Simulation summary

Crystal & Case & Functional & Remark & Result \\
\hline
silanol-terminated SiO$_{2}$ (α-cristobalite, (101) face) with 4.9 single ≡Si–OH sites per nm² & C atom (in a molecule with no bond to the surface; bonded to H, C and 2 Co) of intact adsorbed dicobalt hexacarbonyl tert-butylacetylene, θ = 0.61 nm⁻² & PBEsol ΔSCF on r2SCAN+rVV10 geometries & its lab check passed, but had no case like this & core-level C 1s binding energy (from the vacuum level of the adsorbate-free surface, calibrated to one measured line) 289.85 eV \\
bare TiN(100) & C atom (in C2H5; bonded to 2 H and C, and to Ti of the surface) of the adsorbed product of the step AlEt3 → AlEt2* + Et*, coverage 0.86 per nm² & r2SCAN ΔSCF on r2SCAN+rVV10 geometries & its lab check passed, but had no case like this; the product may have lower forms & core-level C 1s binding energy (from the Fermi level, calibrated to one measured line) 283.32 eV \\
bare Si(100), with buckled dimers (p(2×2)) & C atom (bonded to 2 H, N and C; C-N 1.49 Å, C-C 1.52 Å; one of 2 alike) of intact adsorbed Zr(NEtMe)4, coverage 0.42 per nm² & PBEsol ΔSCF on r2SCAN+rVV10 geometries & its lab check passed, but had no case like this; partly dissociated, with a bond stretched by over 18% & core-level C 1s binding energy (from the vacuum level of the adsorbate-free surface, calibrated to one measured line) 290.79 eV \\
hydroxylated α-Al2O3(0001), with 15.3 bridging OH per nm² & C atom (in C2CoO2; bonded to O and Co; one of 2 alike) of the adsorbed product of the step O-H* + CoCp(CO)2 → O-Co(CO)2* + CpH, coverage 0.73 per nm² & HSE06 ΔSCF on r2SCAN+rVV10 geometries & its lab check passed, but had no case like this; the product may have lower forms; less sure, as electrons probably drifted into a level that the hole pulls down & core-level C 1s binding energy (from the vacuum level of the adsorbate-free surface, calibrated to one measured line) 292.01 eV \\
Ru(0001), with a full layer of H in fcc hollows & C atom (in C8H23N2Si; bonded to 2 H, N and C; C-N 1.50 Å, C-C 1.51 Å; one of 2 alike) of reacted SiH2(NEt2)2 (turned into C8H23N2Si (with H from the slab, on Ru)), coverage 0.63 per nm² & r2SCAN ΔSCF on r2SCAN+rVV10 geometries & its lab check passed, but had no case like this; other products may be lower & core-level C 1s binding energy (from the Fermi level, calibrated to one measured line) 286.63 eV \\
hydroxylated (001) surface of monoclinic HfO$_{2}$ with 7.6 bridging OH groups per nm² & C atom (bonded to 3 F and C; C-F 1.32 to 1.38 Å, C-C 1.56 Å) of intact adsorbed hexafluoroacetylacetone (enol), θ = 0.95 nm⁻² & PBEsol ΔSCF on r2SCAN+rVV10 geometries & its lab check passed, but had no case like this; at best metastable, as a reacted form is lower & core-level C 1s binding energy (from the vacuum level of the adsorbate-free surface, calibrated to one measured line) 297.57 eV \\
bare β-Ga$_{2}$O$_{3}$ (010) surface & C atom (bonded to 3 H and C) of intact adsorbed acetic acid, θ = 0.73 nm⁻² & HSE06 ΔSCF on r2SCAN+rVV10 geometries & its lab check passed, but had no case like this; the surface is metastable, as it has a lower form; at best metastable, as a reacted form is lower; a bond of the surface opens & core-level C 1s binding energy (from the vacuum level of the adsorbate-free surface, calibrated to one measured line) 290.25 eV \\
bare GaN(10-10) & C atom (bonded to H, 2 C and Ru; C-C 1.42 to 1.43 Å, C-Ru 2.13 Å; one of 7 alike) of intact adsorbed RuCp2, coverage 1.01 per nm² & HSE06 ΔSCF on r2SCAN+rVV10 geometries & its lab check passed, but had no case like this; partly dissociated, with a bond stretched by over 18% & core-level C 1s binding energy (from the vacuum level of the adsorbate-free surface, calibrated to one measured line) 289.79 eV \\
uncovered (110) face of tungsten & C atom (in CO; bonded to O, and to 4 W of the surface) of the adsorbed product of the step CCTBA → CO* + C11H10Co2O5* (CCTBA dissociates at its Co-C bond), θ = 0.88 nm⁻² & RPBE ΔSCF on r2SCAN+rVV10 geometries & its lab check passed, but had no case like this; the product may have lower forms & core-level C 1s binding energy (from the Fermi level, calibrated to one measured line) 284.71 eV \\
bare wurtzite ZnO(10-10) & C atom (in C2H3O2; bonded to 3 H and C) of reacted acetic acid (split into C2H3O2 (on Zn) and H (on O)), coverage 0.75 per nm² & PBEsol ΔSCF on r2SCAN+rVV10 geometries & other products may be lower & core-level C 1s binding energy (from the vacuum level of the adsorbate-free surface, calibrated to one measured line) 290.35 eV \\
uncovered (111) face of aluminum & C atom (in CH3; bonded to 3 H, and to Al of the surface) of the adsorbed product of the step Pt(MeCp)Me3 → Pt(MeCp)Me2* + Me*, θ = 0.91 nm⁻² & PBEsol ΔSCF on r2SCAN+rVV10 geometries & its lab check passed, but had no case like this; the product may have lower forms & core-level C 1s binding energy (from the Fermi level, calibrated to one measured line) 283.22 eV \\
bare Cu(111) & C atom (bonded to 2 H, C and S) of intact adsorbed HexSH, coverage 0.67 per nm² & PBEsol ΔSCF on r2SCAN+rVV10 geometries & its lab check passed, but had no case like this & core-level C 1s binding energy (from the Fermi level, calibrated to one measured line) 285.34 eV \\